Computed values

a-InGaZnO4 at a low density of 4.75 g/cm³, O atom (neighbours Ga at 1.82 Å (which has 3 O), Ga at 1.89 Å (4 O), In at 2.22 Å (5 O); 2.98 Å from the defect) at an O vacancy (charge +2; the missing O was bonded to 1 Ga and 2 Zn; nearest metals Ga at 2.5 Å, Zn at 2.8 Å, Zn at 2.9 Å, In at 3.0 Å and Ga at 3.7 Å), 1 eV broadening, energy scale calibrated to ZnO's measured peak
functional: LAK with a full core hole on r2SCAN geometries
remark: not checked against measurements; a learned potential made the glass
maximum cross-section σ_max of the 1st of 4 O K-edge absorption peaks: 1.06 Mb
oxygen K-edge photoabsorption cross section at peak 2 of 4: 0.78 Mb
O K-edge absorption cross section at the 3rd of 4 peaks: 0.73 Mb
O K-edge absorption cross section at the 4th of 4 peaks: 0.45 Mb